Computed values

## outward diffusion of H at the Co/Si-terminated CoSi2(110) surface, the most weakly bound atom of an adsorbed layer of 9.9 H atoms/nm² (8 per cell), with the others left on the surface, from its most stable site up to 2.15 Å deep to that on the surface, no tunneling
rev-vdW-DF2 + harmonic transition-state theory results
remark: not checked against measurements; rough, as the saddle is mainly a motion of other atoms; the saddle leads to a state with another adatom moved
common logarithm of the first-order rate constant (s⁻¹) at 200 °C: 12.3
common logarithm of the first-order rate constant (s⁻¹) at 300 °C: 12.5
common logarithm of the first-order rate constant (s⁻¹) at 400 °C: 12.6

## F/SiO2(101) (α-cristobalite, F coverage 4.9 nm⁻²), recoil ejection of Si from the surface, outward normal impulse on the silicon atom, bound to the surface via 4 oxygen neighbors and recessed 2.44 Å from the highest atom, recoil energy 32.23 eV, one trajectory in a 1.63 nm² cell at 0 K
r²SCAN molecular dynamics results
normal component of the Si kinetic energy after 3.71 fs: 27.66 eV
normal component of the Si kinetic energy after 7.8 fs: 22.21 eV
normal component of the Si kinetic energy after 11.4 fs: 20.15 eV
normal component of the Si kinetic energy after 16.03 fs: 16.06 eV
normal component of the Si kinetic energy after 21.25 fs: 12.62 eV
normal component of the Si kinetic energy after 27.21 fs: 9.28 eV

## pre-reaction complex of the gas-phase insertion GaF3 + SiHCl → Ga(SiHClF)F2, singlet state
ωB97X-D3(BJ) results
relative entropy at 298 K and 1 bar (vs. separated reactants): -152.4 J/(mol K)
internuclear distance R(Ga–Cl) of the additional bond between the two reactant fragments: 2.23 Å
Mayer bond order of the extra gallium–chlorine bond connecting the two reactant fragments: 0.74
Hirshfeld group charge Q of the atoms originating from the first reactant: -0.08 e

## gaseous TiCl(NH2)2, name: diamidochlorotitanium
binary-encounter-Bethe (BEB) theory on G0W0 levels//ωB97X-D3(BJ) results
remark: not checked against measurements
total EI cross section (8 eV): 0.0171 Å²
total EI cross section (10 eV): 0.137 Å²
total EI cross section (12 eV): 0.782 Å²
total EI cross section (15 eV): 2.63 Å²
total EI cross section (20 eV): 5.62 Å²
total EI cross section (30 eV): 9.53 Å²

## niobium carbide (Fm-3m), vacancy-assisted Hf migration, on the Nb sublattice, in a pair with one Nb vacancy
RPBE on r²SCAN geometries results
remark: not checked against measurements; the ideal crystal is unstable in this method; activation energies built on it missed their lab check
migration barrier in all three dimensions: 5.01 eV
energy of the highest solute–vacancy exchange transition state above the lowest-energy solute–vacancy pair: 5.01 eV

## TiN (Fm-3m), free-standing 1.84 nm diameter [110] nanowire, 84 atoms per repeat, as Ti42N42
RPBE on rescaled r²SCAN geometries results
max. site magnetic moment: 0.44 Bohr magnetons
algebraically smallest magnetic moment on any atom (largest moment defined as positive): -0.43 Bohr magnetons
net magnetic moment per 84-atom cell (sum of atomic moments): 0.37 Bohr magnetons

## gas-phase insertion SiH(N(CH3)2)3 + GeH2 → CH3N(CH3)Si(GeH3)(N(CH3)2)N(CH3)CH3
ωB97X-D3(BJ) results
molar activation entropy from infinitely separated reactants along the singlet reaction path at 1 bar and 298 K: -173.8 J/(mol K)
ZPE contribution to ΔH‡ relative to the separated reactants on the singlet surface: 11.3 kJ mol⁻¹

## Ir(100): cyclo[CCH(O)CH2CH2CHCHCH2CH2]* → cyclo[CCH(O)CH2CH2CCHCH2CH2]* + H*
harmonic transition-state theory on rev-vdW-DF2 results
remark: this method missed its lab check on barriers
log10 of the forward rate constant in s⁻¹ at 200 °C: 12.9
log10 of the forward rate constant in s⁻¹ at 300 °C: 13.0
log10 of the forward rate constant in s⁻¹ at 400 °C: 13.0
log10 of the reverse reaction rate per site in s⁻¹ at unit coverages and 300 °C: 6.9

## β-Si3N4(0001) surface terminated with 6.0 NH2 and 6.0 NH per nm², gain peak (mostly the wag of CH2 bonded to two C) in the infrared difference spectrum (after less before, reacting groups only, field normal to the surface, 20 cm-1 line width) of the step N-H* + Si(nPr)(OMe)3 → N-Si(nPr)(OMe)2* + MeOH, 1.5 nm² per periodic cell
r²SCAN+rVV10 results
remark: such values missed their lab check in r2SCAN+rVV10; the product may have lower forms
harmonic frequency: 1354 1/cm

## titanium trialuminide (I4/mmm), interstitial Br (Br_i) diffusion, in its stable configuration Br displaces Al and occupies its site, in the direction of fastest diffusion, which lies in the (001) plane
r²SCAN+rVV10 + harmonic transition-state theory on rescaled r²SCAN geometries and vibrations results
remark: not checked against measurements; one saddle of the network is mostly a move of host atoms, with an assumed prefactor; most of the impurity would be trapped at vacancies, so a measured diffusivity would be lower
log10 diffusivity (m²/s, T = 100 °C): -23.1
log10 diffusivity (m²/s, T = 400 °C): -16.2
log10 diffusivity (m²/s, T = 800 °C): -12.9
activation energy for diffusion from the Arrhenius slope at 400 °C: 1.15 eV
log10 of the diffusion pre-exponential factor D_0 (m²/s) at 400 °C: -7.6

## gaseous Ga(NEt2)3, name: tris(diethylamido)gallium
binary-encounter-Bethe (BEB) theory on G0W0 levels//ωB97X-D3(BJ) results
remark: not checked against measurements
total EI cross section (50 eV): 44.4 Å²
total EI cross section (70 eV): 46.8 Å²
total EI cross section (100 eV): 45.5 Å²
total EI cross section (200 eV): 36.2 Å²
total EI cross section (500 eV): 21.4 Å²
total EI cross section (1000 eV): 13.1 Å²

## a shorted capacitor of polar (Pca21) Hf0.5Zr0.5O2 (001) between Mo(110) electrodes, 8 cation planes thick, ordered alloy, bcc Mo strained to fit the film, abrupt single-domain model, polarization counted from cubic fluorite, with 1/2 F added for each outermost cation at its top interface, at the top electrode
r²SCAN+rVV10 results
remark: this method missed its lab check; includes any change in the interface's bonding
ΔΦ_B for electrons (P away from electrode − P toward electrode): -0.49 eV
λ_eff: -0.038 Å